Within DFT-PBEsol, a-AuAl₂ (liquid-quenched) (remark: a learned potential made the glass) is found to have a density of 7.86 g cm⁻³ and a volume change from the Fm-3m crystal with as many atoms (uncertain by 0.5 points or more) of -1.8 %.
A random distribution of Ti on the Hf sublattice of cubic HfN (hafnium nitride) (Fm3̄m, cubic) (12.0 defects per 100 lattice sites, i.e. 24% of the Hf sublattice) was studied in DFT-PBEsol, where its density equals 12.3 g cm⁻³ and its ΔV/V_0 vs. the defect-free crystal with equal site count (uncertainty ≥ 0.5 percentage points) equals -3.6 %.
polar orthorhombic HfO₂ (space group 29) with cation-site Sc at 12.5% and compensating O vacancies on 3.12% of the O sublattice ((001) film, -2% biaxial strain, one Hf₂₈Sc₄O₆₂ SQS) was studied in r²SCAN+rVV10, where its density equals 9.946 g cm⁻³ and its ω_eff of the polar phonons equals 321 cm⁻¹.
Randomly placed Pt atoms on Al sites in PtAl (P213) (6.2 per 100 lattice sites, or 12% of the Al sites) was studied in DFT-PBEsol, where its density equals 13.8 g cm⁻³ and its ΔV/V_0 vs. the defect-free crystal with equal site count (uncertainty ≥ 0.5 percentage points) equals 1.4 %.
Anti-site disordering in tetragonal TiAl (titanium aluminide) (P4/mmm, tetragonal) (LRO parameter 0.75, ordered = 1, random = 0) was studied in DFT-PBEsol, where its density equals 3.91 g cm⁻³ and its ΔV/V_0 vs. the defect-free crystal with equal site count (uncertainty ≥ 0.5 percentage points) equals 0.7 %.
Within r²SCAN+rVV10, t-HfO₂:Er (P42/nmc) with 6.25% Er on the cation sublattice and 1.56% charge-compensating V_O on the O sublattice (Hf₃₀Er₂O₆₃ SQS supercell, one configuration, matched to the polar phase's (001) plane at -2% biaxial strain, own lowest-energy orientation) is found to have a density of 10.732 g cm⁻³ and an ω_eff of the polar phonons of 217 cm⁻¹.
Within r²SCAN+rVV10, t-ZrO₂:Mg (P42/nmc) with 6.25% Mg on the cation sublattice and 3.12% charge-compensating V_O on the O sublattice (Zr₃₀Mg₂O₆₂ SQS supercell, one configuration, matched to the polar phase's (111) plane at +2% biaxial strain, own lowest-energy orientation) (remark: the tetragonal cell is distorted, and is tetragonal only on average) is found to have a density of 5.766 g cm⁻³ and an ω_eff of the polar phonons of 261 cm⁻¹.
t-Hf₀.₅Zr₀.₅O₂:Y (P42/nmc) with 6.25% Y on the cation sublattice and 1.56% charge-compensating V_O on the O sublattice (Hf₁₅Zr₁₅Y₂O₆₃ SQS supercell, one configuration, matched to the polar phase's (111) plane at 0% biaxial strain, own lowest-energy orientation) was studied in r²SCAN+rVV10, where its density equals 8.111 g cm⁻³ and its ω_eff of the polar phonons equals 205 cm⁻¹.
P42/nmc Ge:ZrO₂ (12.5% Ge on the cation sublattice, dopants filling adjacent (100) cation planes in sequence, indexed in the polar-phase cell) (fully relaxed Zr₂₈Ge₄O₆₄ supercell) was studied in r²SCAN+rVV10 (remark: the tetragonal cell is distorted, and is tetragonal only on average), where its density equals 6.025 g cm⁻³ and its ω_eff of the polar phonons equals 247 cm⁻¹.
Within r²SCAN+rVV10, monoclinic (P21/c) ZrO2 with Tm on 12.5% of the cation sites and compensating vacancies on 3.12% of the O sites (stress-free, one quasi-random Zr28Tm4O62 cell) is found to have a density of 6.118 g cm⁻³ and an ω_eff of the polar phonons of 343 cm⁻¹.
t-HfO₂:Sr (P42/nmc) with 6.25% Sr on the cation sublattice and 3.12% charge-compensating V_O on the O sublattice (Hf₃₀Sr₂O₆₂ SQS supercell, one configuration, matched to the polar phase's (111) plane at -2% biaxial strain, own lowest-energy orientation) was studied in r²SCAN+rVV10 (remark: the tetragonal cell is distorted, and is tetragonal only on average), where its density equals 10.167 g cm⁻³ and its ω_eff of the polar phonons equals 263 cm⁻¹.
Within r²SCAN+rVV10, wz-AlN with a cation-site Dy concentration of 8.33% (zero external stress, random alloy modelled by one Al₄₄Dy₄N₄₈ SQS) is found to have a density of 3.982 g cm⁻³, an effective polar phonon frequency (⊥ c) of 638 cm⁻¹ and an effective polar optical phonon frequency parallel to the c axis of 571 cm⁻¹.
Randomly placed H atoms on C sites in TaC (Fm-3m) (5.8 per 100 lattice sites, or 12% of the C sites) was studied in DFT-PBEsol, where its density equals 14.7 g cm⁻³ and its ΔV/V_0 vs. the defect-free crystal with equal site count (uncertainty ≥ 0.5 percentage points) equals -0.9 %.
Within rev-vdW-DF2, solid Ta(NEt2)5 (molecular crystal, space group P1, 3 formula units per primitive cell, hypothetical packing copied from the Nb analogue) is found to have a density of 1.466 g cm⁻³.
Within r²SCAN+rVV10, tetragonal (P42/nmc) ZrO2 with Mg on 3.12% of the cation sites and compensating vacancies on 1.56% of the O sites (clamped to the polar phase's (111) plane at 0% biaxial strain, in its own lowest orientation, one quasi-random Zr31MgO63 cell) is found to have a density of 5.972 g cm⁻³ and an ω_eff of the polar phonons of 212 cm⁻¹.
polar orthorhombic (Pca21) Hf0.5Zr0.5O2 with Al on 6.25% of the cation sites and compensating vacancies on 1.56% of the O sites ((001) film at -2% biaxial strain, one quasi-random Hf15Zr15Al2O63 cell) was studied in r²SCAN+rVV10, where its density equals 8.209 g cm⁻³ and its ω_eff of the polar phonons equals 307 cm⁻¹.